With DFT (PBEsol), we obtain for a (110)-oriented β-YDS surface (thickness t = 10.7 Å) a γ_surf of 1.04 J m⁻². With hybrid DFT (HSE06), we obtain for a (100)-oriented Zn₅S₃SeTe surface (Imm2, no. 44) (thickness t = 7.9 Å) an ionization energy of 5.66 eV. Calculations on neutral hydrogen in an interstitial position in Hf₈C₅ (R-3m, no. 166) (C-rich environment, 26 atoms per supercell) with DFT (PBE) yield a formation enthalpy of -0.72 eV. Calculations on gold replacing copper in MgCuAl₂ (Cmcm, no. 63) (1/8 substitution) with DFT (r2SCAN) yield a N(E) within ~0.4 eV of E_F of 0.254 states/eV per atom. With DFT (PBE), we obtain for magnesium replacing zinc in Ag₃Zn₂ (R-3m, no. 166) (1/14 substitution) an energy of substitution of -0.34 eV. Calculations on HfZrTi₂O₈ (Imm2, no. 44) with DFT (r2SCAN) yield a cell volume per atom of 11.5 Å³/atom. Calculations on strontium replacing rubidium in CsRbSb₂O₆ (Fm-3m, no. 225) (1/4 substitution) with PET-OMat-S (machine-learned potential) yield an energy of substitution of -4.82 eV. With PW91, we obtain for the (100) surface of BaCuCoAs2 (I-4m2) (8.3 Å film) (remark: doubtful: it includes the strain energy of another functional's geometry) a γ_surf of 0.76 J m⁻².